DFT-PBEsol run on tetragonal Al3Ti2 [No. 139] finished: volume per atom = 15.8 A^3/atom
SCAN+rVV10 run on trigonal GdBaO6I [No. 149] finished: highest spin magnetic moment among all atomic sites = 6.828 μ_B
PBEsol+DMFT run on cubic Fe2TiGe [No. 225], keeping the HfFe2Ge lattice finished: max. long-lived d moment (PM state) = 0.131 μ_B, largest instantaneous d-electron local moment = 1.706 μ_B
DFT-HSE06 run on ZnAl2SnN4 [Pm] finished: calculated min. direct gap = 2.169 eV, harmonic mean of the directional hole effective masses = 0.667 mₑ
LAK run on monoclinic PbZrBaO5 [No. 15] finished: calculated min. direct gap = 1.864 eV
DFT-HSE06 run on hexagonal GaAlFe6Si4 [No. 191] (remark: doubtful) finished: G_VRH = 85.21 GPa, Young's modulus E in the Hill approximation = 209.4 GPa, C11 = 292.0 GPa, C12 = 70.79 GPa, C13 = 31.41 GPa, C33 = 306.0 GPa
DFT-r2SCAN run on trigonal In4Ni6AgAu [No. 156] finished: volume per atom = 15.0 A^3/atom
DFT-PBEsol run on tetragonal HoSb2O4Cl [No. 123] finished: volume per atom = 15.2 A^3/atom